DFT results

Task: estimate the HSE06 hybrid DFT result for YWO4 in Cmmm, No. 65 (-3% biaxial strain in the (001) plane, other dimensions held).
Answer: lowest optical phonon at the zone centre (negative if imaginary) -52.66 cm⁻¹

Task: estimate the r2SCAN meta-GGA result for In2SnPb in I-4m2, No. 119 (-2% uniaxial strain along [010]) (remark: without LO-TO splitting).
Answer: highest zone-center phonon frequency 98 cm⁻¹

Q: What does DFT (PBEsol) give for CaGeTeSe in P2/m?
A: The mean electron effective mass is 0.20 electron masses.

Q: What does HSE06 hybrid DFT give for Ra2ZnSeO6 in Fm-3m, No. 225 (remark: doubtful: the cell is unstable against strain in DFT)?
A: The elastic constant C11 is 94.55 GPa, the elastic constant C12 is 139.6 GPa and the elastic constant C44 is 96.73 GPa.

Task: estimate the HSE06 hybrid DFT result for Y2In3Ga3N8 in P3m1, No. 156 (remark: without LO-TO splitting).
Answer: highest zone-center phonon frequency 729 cm⁻¹

Task: estimate the HSE06 hybrid DFT result for PdAl2 in Fm-3m (+4.5% shear strain between [110] and [001]).
Answer: density of states within about 0.2 eV of the Fermi level 0.327 states/eV per atom, mean Fermi velocity 12.32 10⁵ m/s, energy relative to the unstrained cell 5.241 meV/atom and shear stress 1.979 GPa

Q: What does SevenNet-0 (machine-learned potential) give for HfTiTaPd in P4mm, No. 99 (remark: doubtful: it relaxed to a cell whose proportions differ from the given one's by over 8%)?
A: The elastic constant C44 is 19.41 GPa and the Poisson's ratio (Hill average) is 0.446.

Task: estimate the CHGNet 0.3.0+D3(BJ) (machine-learned potential) result for Sc3VO4Br4 in Fmm2, No. 42 (at 1.5 GPa) (remark: without LO-TO splitting).
Answer: highest zone-center phonon frequency 576 cm⁻¹

Q: What does WC give for Hf2Ti3MoN6 in P-3m1, No. 164?
A: The density of states within about 0.4 eV of the Fermi level is 0.490 states/eV per atom.

Q: What does PBEsol+D3 give for CdHgZn2Te4 in P-4m2?
A: The volume is 30 Å³ per atom.

Q: What does rMGGAC give for Na2S2O5 in P21/m, No. 11?
A: The mean electron effective mass is 1.87 electron masses.

Q: What does PET-OMAD-S (machine-learned potential) give for BaMg3La2 in P4/mmm, No. 123 (-4.5% uniaxial strain along [110])?
A: The lowest optical phonon at the zone centre (negative if imaginary) is 52.29 cm⁻¹.

Q: What does HSE06 hybrid DFT give for BaSrGa2Ge2 in P4mm, No. 99?
A: The calculated band gap is 0.0 eV.

Task: estimate the HSE06 hybrid DFT result for Hf2PtAu in Cmmm, No. 65 (remark: doubtful: it includes the strain energy of another functional's geometry).
Answer: formation energy -0.7 eV per atom

Task: estimate the SCAN result for CaPtCu4 in P-6m2, No. 187.
Answer: density of states within about 0.2 eV of the Fermi level 0.278 states/eV per atom

Task: estimate the rSCAN result for Ti3WC2As2 in P3m1, No. 156.
Answer: density of states within about 0.2 eV of the Fermi level 0.219 states/eV per atom

Task: estimate the r2SCAN meta-GGA result for Sc2GeS in P63/mmc, No. 194.
Answer: volume 20 Å³ per atom

Q: What does rev-vdW-DF2 give for Ti2W2GeSi in P4mm, No. 99 (remark: doubtful: it includes the strain energy of another functional's geometry)?
A: The formation energy is -0.3 eV per atom.

Task: estimate the MS2 result for AlY4Ga3 in P4/mmm.
Answer: density of states within about 0.2 eV of the Fermi level 0.408 states/eV per atom

Task: estimate the DFT (PBEsol) result for NbTiC2 in Pmmn, No. 59 (remark: without LO-TO splitting).
Answer: highest zone-center phonon frequency 655 cm⁻¹

Task: estimate the SevenNet-l3i5 (machine-learned potential) result for Sr2ScSbO6 in C2/m, No. 12.
Answer: shear modulus (Hill average) 71.86 GPa, Young's modulus (Hill average) 183.9 GPa, Poisson's ratio (Hill average) 0.280, longitudinal speed of sound in a polycrystal 6.591 km/s, transverse speed of sound in a polycrystal 3.646 km/s and elastic Debye temperature 508.5 K

Q: What does DD-PBE0 give for Rb4SSe in P4/mmm, No. 123?
A: The calculated smallest direct gap is 3.978 eV.

Task: estimate the r2SCAN meta-GGA result for Fr2WOCl5 in I4mm, No. 107 (at 2 GPa).
Answer: volume 28 Å³ per atom

Q: What does HSE06 hybrid DFT give for SrRuNiO6 in P312, No. 149?
A: The volume is 13 Å³ per atom.

Q: What does r2SCAN meta-GGA give for Ti2WRh3 in P4/mmm?
A: The volume is 15 Å³ per atom.

Task: estimate the mTASK result for Nb2TiSnS8 in P-1, No. 2 (-1.5% uniaxial strain along [001]).
Answer: density of states within about 0.4 eV of the Fermi level 0.389 states/eV per atom

Q: What does SevenNet-0 (machine-learned potential) give for B7PSb6 in I-4m2, No. 119 (remark: without LO-TO splitting)?
A: The highest zone-center phonon frequency is 592 cm⁻¹.

Task: estimate the GFN1-xTB (tight binding) result for InAl2P3 in Immm, No. 71 (remark: without LO-TO splitting).
Answer: highest zone-center phonon frequency 326 cm⁻¹

Q: What does evGW@r2SCAN give for In2GaAl3As6 in C222, No. 21?
A: The calculated band gap is 1.8 eV.

Q: What does DFT (PBEsol) give for Sr2YScPt4Zn2 in C222?
A: The volume is 21 Å³ per atom.

Q: What does HSE06 hybrid DFT give for AgCu2PS4 in Pmn21, No. 31 (+2.4% uniaxial strain along [010], other dimensions held)?
A: The calculated smallest direct gap is 2.491 eV.

Task: estimate the BEEF-vdW result for MoTaSe4 in P-6m2, No. 187.
Answer: volume 23 Å³ per atom